| Crystal | Symmetry | Case | Functional | Remark | Result |
|---|---|---|---|---|---|
| Ga-Zn-O in the amorphous phase (Ga:Zn at. ratio 2:1) | - | O atom (neighbours Ga at 1.80 Å (which has 4 O), Ga at 1.90 Å (6 O), Zn at 1.99 Å (4 O)), undefected host, quenched structure no. 2, broadening width 1 eV, energies corrected to reproduce the experimental peak in ZnO | LAK with a full core hole on r2SCAN geometries | such values missed their lab check; a learned potential made the glass | O K-edge absorption onset at a cross section of 0.25 Mb 532.41 eV; absorption-weighted mean photon energy ⟨E⟩ at the O K edge from 528 to 548 eV 538.56 eV; O K-edge XANES peak energy (peak 1 of 2) 534.9 eV; O K-edge photoabsorption peak location (no. 2 of 2) 539.5 eV |
| OH-terminated α-cristobalite SiO₂(101) with 4.9 OH nm⁻² as single silanols | - | reaction O-H* + SiCl4 + NMe3 → O-SiCl3* + NMe3·HCl (first ligand exchange), 1.63 nm² surface cell | transition-state theory on HSE06-D3(BJ)//r2SCAN+rVV10 with a ωB97M-V cluster correction | r2SCAN+rVV10 missed its lab check on barriers; a lower path may exist | log10 surface reaction rate constant (s⁻¹, from the adsorbed state, 100 °C) 1.3; log10 surface reaction rate constant (s⁻¹, from the adsorbed state, 200 °C) 3.4; log10 surface reaction rate constant (s⁻¹, from the adsorbed state, 300 °C) 4.8; log10 surface reaction rate constant (s⁻¹, from the adsorbed state, 400 °C) 5.7 |
| SiOₓ (amorphous, x = 1.75, cell formula Si₄₀O₇₀) | - | reaction Si-Si + HCl → Si-Cl + H-Si of one molecule with one Si-Si bond, attack at Si bearing 3 O and 1 Si, leaving Si bearing 3 O and 1 Si at 105°, 112° and 116° to the reacting bond, one 2.35 Å bond chosen for low transition-state energy | r2SCAN on r2SCAN+rVV10 geometries | not checked against measurements; the glass is a bond-switching model | energy of the molecular precursor state relative to the gas-phase molecule plus the empty glass -0.22 eV |
| aqueous Si–N bond breaking in Si(OH)₂F–NHSiH₃ (model cluster for silicon nitride) by the HO₂⁻ ion without breaking its O–O bond | - | 3 additional explicit water molecules, 1 M etchant, associative mechanism | PBE0-D3(BJ)/SMD//B3LYP-D4 | this method missed its lab check; the change with temperature is unreliable; ωB97M-V's Si-N barriers are far below those from measured etch rates | lg(k/s⁻¹) per bond from Eyring theory at 80 °C and c(etchant) = 1 mol/L 5.8 |
| CCOH* → CCO* + H* step on a η2-CuAl(001) slab with Al/Cu termination, Miller indices referred to axes b < c < a | - | - | harmonic transition-state theory on optB88-vdW//rev-vdW-DF2 | the same calculation in rev-vdW-DF2 missed its lab check on barriers | log10 kf(200 °C) in s⁻¹ 7.4; log10 kf(300 °C) in s⁻¹ 8.4; log10 kf(400 °C) in s⁻¹ 9.1; log₁₀(k_−1/s⁻¹), reverse step, per site with θ = 1 for each reacting adsorbate, T = 300 °C 0.0 |
| second TS in the oxidation of the In-As linkage of the In(OH)₂(H₂O)-AsH₂ InAs cluster by H₂O₂ in aqueous solution | - | 3 further explicit waters, etchant at 1 mol/L, multistep oxidation; at this point: In-As breaks | B3LYP-D4/C-PCM | - | r(In–As_leaving) 3.227 angstrom; magnitude of the unstable-mode frequency 42 1/cm |
| clean Ge(001)-2×1 with −3.0% in-plane biaxial strain | - | neutral Sn atom on Ge's site, surface cell area 1.20 nm² | r2SCAN+rVV10 | this method missed its lab check | E(top layer) − E(layer 9) -0.62 eV; segregation energy from the ninth to the second atomic layer, negative if favourable -0.28 eV; segregation energy from the ninth to the third atomic layer (between the dimer rows), negative if favourable -0.24 eV; segregation energy to the 4th atomic layer from the 9th, between the dimer rows (negative = energetically favored) -0.14 eV; segregation energy to the 6th atomic layer from the 9th (negative = energetically favored) -0.04 eV |
| V_O defect in amorphous In-La oxide, In/La = 5/1 | - | 3-site average, 4 In around the O site, Fermi level at the CBM, chemical potential from ½O₂ | hybrid DFT (HSE06) | a learned potential made the glass; not checked against measurements | formation energy at charge +2 2.72 eV |
| amorphous In-Ga-Zn oxide (In:Ga:Zn = 1:1:2) | - | O atom (bonded to 2 In and 1 Ga; 3.40 Å from the defect) at an O vacancy holding two H (charge 0; as two H on metals; the missing O was bonded to 1 Ga and 2 Zn; nearest metals Ga at 1.9 Å, Zn at 1.9 Å, Zn at 2.1 Å, Zn at 3.1 Å and Ga at 3.3 Å) | DFT (r2SCAN) | not checked against measurements; a learned potential made the glass; with the core hole its sign may differ | initial-state ΔBE(O 1s) vs. the O mean in the defect-free film -0.09 eV; initial-state chemical shift of the O 1s XPS binding energy from the same atom's defect-free value 0.02 eV |
| wurtzite aluminium nitride | No. 186 | substitutional Cr on the Al site (Cr_Al), charge +1, spin 1, about C3v symmetry, nucleus: Al with 4 N at 1.88 to 1.92 Å, 4.95 Å from the atom with the most spin | hybrid DFT (HSE06) | the isotropic part lacks core polarization | smallest-magnitude principal value of the ²⁷Al hyperfine tensor 0.04 MHz; principal ²⁷Al hyperfine coupling of second-largest magnitude 0.04 MHz; aluminum-27 A-tensor principal value with the largest magnitude 0.51 MHz |
| Ga-Zn-O in the amorphous phase (Ga:Zn at. ratio 1:2) | - | O atom (bonded to 2 Ga and 1 Zn; 2.67 Å from the defect) at an O vacancy with one H 3.8 Å away (charge -1; as H on metal; the missing O was bonded to 2 Ga and 1 Zn; the metals nearest to the vacant site are Zn at 1.7 Å, Ga at 1.8 Å, Zn at 2.1 Å, Zn at 2.4 Å and Zn at 2.8 Å) | HSE06 on r2SCAN geometries | such values missed their lab check; a learned potential made the glass; metals trap two of the electrons, and in HSE06 such forms are almost never as stable as charge +1 | ¹⁷O quadrupolar coupling constant C_Q 4.31 MHz |
| bare Al(111) | - | Al atom (in CH3Al; bonded to C, and to 3 Al of the surface) of the adsorbed product of the step AlMe2* → AlMe* + Me* (earlier: AlMe3 monomer dissociates at its bond to Me), coverage 0.91 per nm² | r2SCAN+rVV10 | the product may have lower forms | Al–C bond length 1.95 angstrom; shortest bond length Al-Al (to the surface) 2.61 Å; longest bond length Al-Al (to the surface) 2.62 Å; height above the topmost non-hydrogen atom of the adsorbate-free surface 1.9 angstrom |
| NH₃-assisted hydrolysis of the Si-O bond in Si(OH)₃-OB(OH)₂ (a borosilicate glass cluster model) in aqueous solution | - | 3 additional explicit water molecules, 1 M etchant, associative mechanism | LC-ωPBE-D3(BJ)/SMD//B3LYP-D4 | this method missed its lab check | free energy of the pre-reaction complex with respect to the isolated reactants at 25 °C 9.2 kJ/mol; Gibbs energy of activation for TS1 measured from the separated reactants (Si-O formation and H transfer, 25 °C) 48.7 kJ/mol; G_rel of the intermediate (adduct, 25 °C, separated reactants as reference) 28.7 kJ/mol; Gibbs energy at 25 °C of the second transition state, where the silicon–oxygen bond breaks, referenced to infinitely separated reactants 53.5 kJ/mol; Gibbs free energy of the product complex relative to the separated reactants at 25 °C 12.7 kJ/mol |
| In-Zn-O in the amorphous phase (In:Zn at. ratio 1:2) | - | Zn atom (with a share of the trapped electrons; neighbours O at 1.94, 2.03 and 2.03 Å; nearest metal Zn at 2.47 Å; 1.72 Å from the defect) at an O vacancy (charge 0; the missing O was bonded to 5 Zn; nearest metals Zn at 1.7 Å, Zn at 1.8 Å, Zn at 2.0 Å, Zn at 2.1 Å and Zn at 2.5 Å) | HSE06 ΔSCF on r2SCAN geometries | not checked against measurements; a learned potential made the glass; it may ionize in a larger cell | Zn 2p core-level binding energy shift relative to the Zn average in the defect-free film -0.18 eV |
| orthorhombic Hf0.5Zr0.5O2(100) on amorphous SiO2 | - | O vacancy with added 2 H (charge +2; 0.7 Å into the amorphous SiO2 from the interface; nearest its centre are Si at 1.0 Å, O at 1.2 Å and H at 1.6 Å) in a stack | PBEsol on HSE06 geometries | atoms' shifts narrowly missed their lab check; one small model of the interface; the alloy is an ordered stand-in; includes a wider rearrangement of the stack | initial-state O 1s BE with the defect minus that without it, for one atom 3.9 Å from the defect center 0.66 eV; initial-state O 1s BE with the defect minus that without it, for one atom 4.1 Å from the defect center 0.94 eV; initial-state O 1s BE with the defect minus that without it, for one atom 4.3 Å from the defect center 0.45 eV; initial-state O 1s BE with the defect minus that without it, for one atom 4.4 Å from the defect center 0.97 eV; initial-state Si 2p BE with the defect minus that without it, for one atom 4.6 Å from the defect center 0.73 eV; initial-state Si 2p BE with the defect minus that without it, for one atom 4.9 Å from the defect center 0.66 eV |
| exchange reaction WH₃(O)Cl(g) + AlH₃(g) → WH₄(O)(g) + AlH₂Cl(g) | - | - | collision-limit rate theory on r2SCAN-D4//ωB97X-D3(BJ) | not checked against measurements; no saddle was found, and the real rate may be far lower; the pair may be trapped as a complex | upper-bound log₁₀[k∞(100 °C)/(cm³ molec⁻¹ s⁻¹)] -13.5; upper-bound log₁₀[k∞(200 °C)/(cm³ molec⁻¹ s⁻¹)] -12.4; upper-bound log₁₀[k∞(300 °C)/(cm³ molec⁻¹ s⁻¹)] -11.7; upper-bound log₁₀[k∞(400 °C)/(cm³ molec⁻¹ s⁻¹)] -11.2 |